formula	space group	method	result
Cs3LaI6	P42/m	r2SCAN+rVV10	⟨V_Bader⟩(Cs) 40.8 Å³; ⟨V_Bader⟩(La) 22.8 Å³; ⟨V_Bader⟩(I) 55.1 Å³
TiCuAuAl	F-43m	r2SCAN meta-GGA	⟨V_Bader⟩(Ti) 10.1 Å³; ⟨V_Bader⟩(Cu) 16.0 Å³; ⟨V_Bader⟩(Au) 25.6 Å³; ⟨V_Bader⟩(Al) 8.4 Å³
Cu5ZnAl2	I41/amd	r2SCAN meta-GGA	⟨V_Bader⟩(Cu) 14.3 Å³; ⟨V_Bader⟩(Zn) 12.2 Å³; ⟨V_Bader⟩(Al) 7.6 Å³
Sc2Ni2Zn3	C2/m	r2SCAN meta-GGA	⟨V_Bader⟩(Sc) 11.5 Å³; ⟨V_Bader⟩(Ni) 17.5 Å³; ⟨V_Bader⟩(Zn) 16.5 Å³
Sc2V3O8	P-1	r2SCAN+U	⟨V_Bader⟩(Sc) 8.9 Å³; ⟨V_Bader⟩(V) 7.4 Å³; ⟨V_Bader⟩(O) 12.8 Å³
Cu6RhF12	R-3	r2SCAN+U	⟨V_Bader⟩(Cu) 10.7 Å³; ⟨V_Bader⟩(Rh) 12.0 Å³; ⟨V_Bader⟩(F) 12.2 Å³
MgRuTeO6	P42nm	r2SCAN meta-GGA	⟨V_Bader⟩(Mg) 4.4 Å³; ⟨V_Bader⟩(Ru) 10.7 Å³; ⟨V_Bader⟩(Te) 8.9 Å³; ⟨V_Bader⟩(O) 12.2 Å³
FeVO4	P-1	r2SCAN+U+rVV10	⟨V_Bader⟩(Fe) 7.5 Å³; ⟨V_Bader⟩(V) 7.5 Å³; ⟨V_Bader⟩(O) 13.7 Å³
Ba3CrZr2O9	C2/m	r2SCAN+U	⟨V_Bader⟩(Ba) 21.4 Å³; ⟨V_Bader⟩(Cr) 7.0 Å³; ⟨V_Bader⟩(Zr) 9.9 Å³; ⟨V_Bader⟩(O) 12.9 Å³
Ti8C4N	R-3m	r2SCAN meta-GGA	⟨V_Bader⟩(Ti) 11.6 Å³; ⟨V_Bader⟩(C) 13.3 Å³; ⟨V_Bader⟩(N) 12.3 Å³
Rb3CuHg2Cl9	C2/m	r2SCAN+U+rVV10	⟨V_Bader⟩(Rb) 28.5 Å³; ⟨V_Bader⟩(Cu) 10.8 Å³; ⟨V_Bader⟩(Hg) 19.2 Å³; ⟨V_Bader⟩(Cl) 29.9 Å³
Sr2MgAg3	Fmmm	r2SCAN meta-GGA	⟨V_Bader⟩(Sr) 21.7 Å³; ⟨V_Bader⟩(Mg) 15.6 Å³; ⟨V_Bader⟩(Ag) 36.3 Å³
rock-salt NiO	-	r2SCAN+U	⟨V_Bader⟩(Ni) 8.3 Å³; ⟨V_Bader⟩(O) 10.0 Å³
TaRh5In4	P4/mmm	r2SCAN meta-GGA	⟨V_Bader⟩(Ta) 13.4 Å³; ⟨V_Bader⟩(Rh) 18.0 Å³; ⟨V_Bader⟩(In) 15.1 Å³
SrBiO(BO3)	P21/c	r2SCAN meta-GGA	⟨V_Bader⟩(Sr) 17.5 Å³; ⟨V_Bader⟩(Bi) 19.7 Å³; ⟨V_Bader⟩(B) 1.6 Å³; ⟨V_Bader⟩(O) 15.5 Å³
C2H4Cl2Pt	P-1	r2SCAN+rVV10	⟨V_Bader⟩(Pt) 20.0 Å³; ⟨V_Bader⟩(C) 10.3 Å³; ⟨V_Bader⟩(H) 6.0 Å³; ⟨V_Bader⟩(Cl) 27.8 Å³
Pd2Au6Sn	P42/mnm	r2SCAN meta-GGA	⟨V_Bader⟩(Pd) 16.1 Å³; ⟨V_Bader⟩(Au) 18.1 Å³; ⟨V_Bader⟩(Sn) 15.5 Å³
WO3	Im-3	r2SCAN meta-GGA	⟨V_Bader⟩(W) 8.6 Å³; ⟨V_Bader⟩(O) 14.3 Å³
Sc2RuRh	Fm-3m	r2SCAN meta-GGA	⟨V_Bader⟩(Sc) 10.0 Å³; ⟨V_Bader⟩(Ru) 22.8 Å³; ⟨V_Bader⟩(Rh) 22.6 Å³
RaSrMgSb2	Cmc21	r2SCAN+rVV10	⟨V_Bader⟩(Ra) 36.6 Å³; ⟨V_Bader⟩(Sr) 20.8 Å³; ⟨V_Bader⟩(Mg) 8.5 Å³; ⟨V_Bader⟩(Sb) 58.2 Å³
RbMgInAs2	C2/m	r2SCAN+rVV10	⟨V_Bader⟩(Rb) 31.2 Å³; ⟨V_Bader⟩(Mg) 6.7 Å³; ⟨V_Bader⟩(In) 24.8 Å³; ⟨V_Bader⟩(As) 43.0 Å³
Ta5Nb2W	Pbam	r2SCAN meta-GGA	⟨V_Bader⟩(Ta) 17.7 Å³; ⟨V_Bader⟩(Nb) 16.9 Å³; ⟨V_Bader⟩(W) 20.8 Å³
NiCu14Si	Amm2	r2SCAN meta-GGA	⟨V_Bader⟩(Ni) 11.4 Å³; ⟨V_Bader⟩(Cu) 11.3 Å³; ⟨V_Bader⟩(Si) 12.8 Å³
AgCoS2	P63/mmc	r2SCAN meta-GGA	⟨V_Bader⟩(Ag) 22.4 Å³; ⟨V_Bader⟩(Co) 9.0 Å³; ⟨V_Bader⟩(S) 18.6 Å³
Ca2Cu5Zn4	Fmmm	r2SCAN meta-GGA	⟨V_Bader⟩(Ca) 14.1 Å³; ⟨V_Bader⟩(Cu) 17.4 Å³; ⟨V_Bader⟩(Zn) 17.0 Å³
MnRhZn	Cm	r2SCAN meta-GGA	⟨V_Bader⟩(Mn) 11.3 Å³; ⟨V_Bader⟩(Rh) 17.6 Å³; ⟨V_Bader⟩(Zn) 12.4 Å³
Ba4LuMn3O12	R-3m	r2SCAN+U	⟨V_Bader⟩(Ba) 22.3 Å³; ⟨V_Bader⟩(Lu) 11.0 Å³; ⟨V_Bader⟩(Mn) 6.5 Å³; ⟨V_Bader⟩(O) 12.8 Å³
Ra4PbSe5	I4	r2SCAN+rVV10	⟨V_Bader⟩(Ra) 33.0 Å³; ⟨V_Bader⟩(Pb) 30.2 Å³; ⟨V_Bader⟩(Se) 42.8 Å³
Cu2SiSeS2	Imm2	r2SCAN meta-GGA	⟨V_Bader⟩(Cu) 13.8 Å³; ⟨V_Bader⟩(Si) 8.0 Å³; ⟨V_Bader⟩(Se) 27.8 Å³; ⟨V_Bader⟩(S) 23.9 Å³
K2LaPaSe4	P2/m	r2SCAN+rVV10	⟨V_Bader⟩(K) 21.4 Å³; ⟨V_Bader⟩(La) 22.4 Å³; ⟨V_Bader⟩(Pa) 23.4 Å³; ⟨V_Bader⟩(Se) 39.1 Å³
NaTl2PuCl6	P21/c	r2SCAN+U	⟨V_Bader⟩(Na) 9.3 Å³; ⟨V_Bader⟩(Tl) 32.5 Å³; ⟨V_Bader⟩(Pu) 20.2 Å³; ⟨V_Bader⟩(Cl) 33.9 Å³
La3PdIn11	P4/mmm	r2SCAN meta-GGA	⟨V_Bader⟩(La) 23.6 Å³; ⟨V_Bader⟩(Pd) 21.9 Å³; ⟨V_Bader⟩(In) 27.0 Å³